Ga4PAsSb2 (space group Pmm2) by DFT (r2SCAN) => cell parameter a 4.132 angstrom, cell length b 8.266 angstrom, lattice constant c 5.856 angstrom, volumetric mass density 5.217 g/cc, average nearest-neighbor distance 2.482 angstrom
wurtzite CdS (space group P6₃mc), under uniaxial strain of +1% in the [0001] direction by DFT (r2SCAN) => cell parameter a 4.151 angstrom, lattice constant c 6.834 angstrom, volumetric mass density 4.706 g/cc, average nearest-neighbor distance 2.547 angstrom, minimum first-shell coordination distance d_min of S 2.547 angstrom, distance from sulfur to the furthest atom in its first coordination sphere 2.555 angstrom; vs measured: unstrained CdS (greenockite, hexagonal, P63mc): density = 4.82 g/cm³; unstrained CdS (wurtzite, P63mc): a = 4.135, c = 6.749 Å (from (10-10) surface unit mesh, LEED intensity analysis)